| crystal | symmetry | system | functional | maximum distance from Te to its first-shell neighbors [angstrom] | (010) out-of-plane strain [%] |
|---|---|---|---|---|---|
| GeSb2SeTe3 | Cm | biaxial ε_∥ = -2%, (010) plane | rev-vdW-DF2 | 3.222 | 1.215 |